Task: estimate the HSE06 result for Cr₇Ge [Pm3̄].
Answer: theoretical band gap 0.00 eV

Task: estimate the WC result for YZrAl₄ [F4̄3m].
Answer: theoretical band gap 0.00 eV

Q: What does r²SCAN give for magnesium carbodiimide [R3̄m] (ε = +3% along [0001], all other strain components zero)?
A: The theoretical band gap is 4.00 eV.

Task: estimate the r²SCAN result for InAl₂B₂As₅ [R3m] ([112̄0], [0001] shear strain component = +2.25%).
Answer: theoretical band gap 0.00 eV

Q: What does HSE06 give for ordered Cd₀.₄Hg₀.₆Se [R3m]?
A: The theoretical band gap is 0.34 eV.

Task: estimate the LAK result for ZnPb₃S₃Se [R3m].
Answer: theoretical band gap 0.77 eV

Task: estimate the HSEsol result for Cu₃AgCl₄ [I4̄2m].
Answer: theoretical band gap 2.11 eV

Q: What does DD-r2SCANH give for 4H-carborundum?
A: The theoretical band gap is 3.44 eV.
As measured, SiC (P63mc) has a band gap of 3.26 eV (4H, indirect).

Q: What does SCAN0 give for ordered Mg₀.₅Cd₀.₂₅Zn₀.₂₅O [Pmmm]?
A: The theoretical band gap is 3.36 eV.

Task: estimate the r2SCANh result for CaF2 [Fm-3m].
Answer: theoretical band gap 9.00 eV
When CaF2 (Fm-3m) is measured, the band gap is 12.1 eV (bulk).

Task: estimate the rev-vdW-DF2 result for GeS2 [P63/mmc].
Answer: theoretical band gap 0.00 eV
As measured, GeS2 (amorphous, glass) has an optical gap of 3.2 eV (approximate).

Q: What does HSE06 give for Mn2IrIn [F-43m] (remark: not the ground state)?
A: The theoretical band gap is 0.00 eV.